{"formula": "MnP-type NiGe (100) surface", "case": "8.1 Å thick film", "xc": "SevenNet-0 (machine-learned potential)", "γ_surf [J/m²]": 1.38}
{"formula": "InAl4P3As2", "sg": "R3m", "case": "(11-20) surface, 4.0 Å film", "xc": "PET-OMat-S (machine-learned potential)", "γ_surf [J/m²]": 0.58}
{"formula": "monoclinic GeSiN₂O (010) surface", "sg": "Cc", "case": "5.6 Å thick film", "xc": "DFT-PBEsol", "γ_surf [J/m²]": 1.90}
{"formula": "marcasite-type CoTe₂ (001) surface", "case": "7.8 Å thick film", "xc": "MACE-MPA-0 (machine-learned potential)", "γ_surf [J/m²]": 0.59}
{"formula": "NiAl5", "sg": "P2/m", "case": "(001) surface, 12.9 Å film", "xc": "EAM (force field)", "remark": "doubtful: the cells may differ in a second way, such as a distortion that only some of them made, so their differences needn't come from the stated change", "γ_surf [J/m²]": 1.00}
{"formula": "orthorhombic TiPtSi₂ (100) surface", "sg": "Pmn2₁", "case": "4.0 Å thick film", "xc": "DFT-PBEsol", "γ_surf [J/m²]": 1.37}
{"formula": "CdAs2O6", "sg": "P-31m", "case": "(11-20) surface, 9.8 Å film", "xc": "MACE-MPA-0 (machine-learned potential)", "γ_surf [J/m²]": 0.88}
{"formula": "orthorhombic Cd₂SnO₄ (010) surface", "case": "10.0 Å thick film", "xc": "DFT-PBE", "γ_surf [J/m²]": 0.94}